First-principles data

1. Mn dissolved interstitially in a-SiCN:H with 39% H, charge +1, Fermi level at mid-gap, mean over cells' lowest sites: PBEsol on r2SCAN geometries (remark: not checked against measurements; the glass is a bond-switching model) E<sub>sol</sub> vs. bulk Mn 2.77 eV, solution energy with a gas-phase Mn atom as reference -1.78 eV
2. rhodium interstitial in amorphous MgAl<sub>2</sub>O<sub>4</sub>, charge +3, Fermi level at mid-gap, mean over cells' lowest sites: r2SCAN+rVV10 on r2SCAN geometries (remark: not checked against measurements; a learned potential made the glass) E<sub>sol</sub> vs. bulk Rh 4.89 eV, solution energy with a gas-phase Rh atom as reference -0.89 eV
3. tantalum nitride (P-6m2), V_N–P complex, P next to 6 Ta and 8 N, including the vacancy's formation, P taken from P2 gas, removed N referred to the pure element: DFT-r2SCAN (remark: not checked against measurements) energy of solution ΔE<sub>sol</sub> (ZPE not included) 2.33 eV, solution energy E<sub>sol</sub> including zero-point energy 2.40 eV
4. LaAlO<sub>3</sub> in the amorphous state, one H2O molecule, at one cell's lowest site, centred 2.26 Å from the nearest atom of the undisturbed glass, closest contact H to O 1.44 Å: r2SCAN on r2SCAN+rVV10 geometries (remark: not checked against measurements; a learned potential made the glass; for the intact gas, which may also react with the glass; a lower site may be missing) incorporation energy relative to the isolated gas species (negative if bound) -0.44 eV
5. niobium diboride (P6/mmm), Cr-for-Nb substitution (Cr<sub>Nb</sub>): optB86b-vdW on r2SCAN geometries (remark: not checked against measurements) defect formation energy of dissolved Cr, chemical potentials fixed by bulk Cr and bulk Nb 1.41 eV
6. Ni3Si (Pm-3m), Nb on Ni's site, rich limits set by the pure elements or spontaneous vacancies, ignoring other compounds: DFT-r2SCAN (remark: not checked against measurements) dissolution energy of Nb from bulk Nb (Ni-rich) 1.25 eV, dissolution energy of Nb from bulk Nb (Si-rich) 0.67 eV
7. nickel monosilicide (Pnma), Sc-for-Si substitution (Sc<sub>Si</sub>), rich limits set by the pure elements or spontaneous vacancies, ignoring other compounds: optB86b-vdW on r2SCAN geometries (remark: not checked against measurements) dissolution energy of Sc from bulk Sc (Ni-rich) -0.94 eV, dissolution energy of Sc from bulk Sc (Si-rich) 0.05 eV
8. palladium silicide (P-62m), Ta-for-Si substitution (Ta<sub>Si</sub>), the lowest of the inequivalent sites, rich limits set by the pure elements or spontaneous vacancies, ignoring other compounds: DFT-r2SCAN (remark: not checked against measurements) dissolution energy of Ta from bulk Ta (Pd-rich) -0.28 eV, dissolution energy of Ta from bulk Ta (Si-rich) 1.80 eV
9. pentatitanium trisilicide (P6<sub>3</sub>/mcm), Nb-for-Si substitution (Nb<sub>Si</sub>): PBEsol on r2SCAN geometries (remark: not checked against measurements) defect formation energy of dissolved Nb, chemical potentials fixed by bulk Nb and bulk Si 3.62 eV
10. an extra Ag atom in amorphous SiO2 with one OH group to six Si, charge +1, Fermi level at mid-gap, mean over cells' lowest sites: HSE06 on r2SCAN geometries (remark: not checked against measurements; the glass is a bond-switching model) solution energy with a gas-phase Ag atom as reference -1.42 eV
11. zirconium diboride (P6/mmm), Pd-for-Zr substitution (Pd<sub>Zr</sub>): DFT-r2SCAN (remark: not checked against measurements; may not be converged with the cell's size) defect formation energy of dissolved Pd, chemical potentials fixed by bulk Pd and bulk Zr 5.08 eV
12. IrO2 (P42/mnm), interstitial Ta: optB86b-vdW on r2SCAN geometries (remark: not checked against measurements) E<sub>sol</sub>(Ta) vs. bulk Ta 0.20 eV
13. aluminum (Fm-3m), P–vacancy complex, P next to 12 Al, including the vacancy's formation, P taken from PH3 with release of H2: RPBE on rescaled r2SCAN geometries (remark: not checked against measurements) energy of solution ΔE<sub>sol</sub> (ZPE not included) 0.76 eV, E<sub>sol</sub> incl. r2SCAN ZPE 0.54 eV
14. vanadium aluminum carbide (P6<sub>3</sub>/mmc), Pd-for-vanadium substitution (Pd<sub>V</sub>): optB86b-vdW on r2SCAN geometries (remark: not checked against measurements) defect formation energy of dissolved Pd, chemical potentials fixed by bulk Pd and bulk V 1.93 eV
15. TiAl3 (I4/mmm), I trapped at a vacancy of Ti, I next to 3 Ti and 9 Al, one Al atom moved from its own site to a site of Ti, including the vacancy's formation, I taken from I2 gas, removed Ti referred to the pure element: RPBE on rescaled r2SCAN geometries (remark: not checked against measurements) energy of solution ΔE<sub>sol</sub> (ZPE not included) 4.58 eV, E<sub>sol</sub> incl. r2SCAN ZPE 4.60 eV
16. rhodium silicide (Pnma), V_Rh–P complex, P next to 5 Rh and 3 Si, one Si atom moved from its own site to a site of Rh, including the vacancy's formation, P taken from PH3 with release of H2, removed Rh referred to the pure element: DFT-r2SCAN (remark: not checked against measurements) energy of solution ΔE<sub>sol</sub> (ZPE not included) 3.13 eV, solution energy E<sub>sol</sub> including zero-point energy 2.95 eV